{"compound": "subsurface O migration toward the (111) surface of Ir", "system": "15.5 oxygen adatoms per square nanometer (9 per cell), all left on the surface but the most weakly bound, which reaches its best buried site no deeper than 2.15 Å from its best site 2.15 to 4.3 Å down", "method": "BEEF-vdW + harmonic transition-state theory on rescaled rev-vdW-DF2 geometries and vibrations", "remark": "not checked against measurements; a lower route may have been missed; the saddle leads to a state with a displaced host atom", "log₁₀ k (T = 200 °C, k in s⁻¹)": -9.7, "log₁₀ k (T = 300 °C, k in s⁻¹)": -5.7, "log₁₀ k (T = 400 °C, k in s⁻¹)": -2.9}
{"compound": "near-surface N diffusion into the Si-terminated ZrSi2(021) slab", "system": "axes c < a < b, the most weakly bound atom of an adsorbed layer of 9.8 N atoms/nm² (6 per cell), with the others left on the surface, from its most stable site up to 2.58 Å deep to that 2.58 to 5.16 Å deep", "method": "rev-vdW-DF2 + harmonic transition-state theory", "remark": "not checked against measurements; the layer reconstructs the surface, and other reconstructions may be lower; metastable, as a structure with one of the layer's atoms under the surface lies lower", "log₁₀ k (T = 200 °C, k in s⁻¹)": -10.5, "log₁₀ k (T = 300 °C, k in s⁻¹)": -6.4, "log₁₀ k (T = 400 °C, k in s⁻¹)": -3.5}
{"compound": "inward diffusion of F at the N-terminated ε-TaN(10-11) surface", "system": "1.2 F atoms/nm², from its most stable site on the surface to that up to 2.15 Å deep", "method": "BEEF-vdW + harmonic transition-state theory on rescaled rev-vdW-DF2 geometries and vibrations", "remark": "not checked against measurements; rough, as the saddle is mainly a motion of other atoms; the saddle leads to a state with a displaced host atom", "log₁₀ k (T = 200 °C, k in s⁻¹)": -41.0, "log₁₀ k (T = 300 °C, k in s⁻¹)": -31.8, "log₁₀ k (T = 400 °C, k in s⁻¹)": -25.2}
{"compound": "inward diffusion of hydrogen at the Al-terminated (110) face of γ-TiAl", "system": "indices of the four-atom cell, the most weakly bound atom of an adsorbed layer of 10.2 H atoms/nm² (7 per cell), with the others left on the surface, from its most stable site up to 2.15 Å deep to that 2.15 to 5 Å deep, no tunneling", "method": "rev-vdW-DF2 + harmonic transition-state theory", "remark": "not checked against measurements", "log₁₀ k (T = 200 °C, k in s⁻¹)": 7.3, "log₁₀ k (T = 300 °C, k in s⁻¹)": 8.3, "log₁₀ k (T = 400 °C, k in s⁻¹)": 9.0}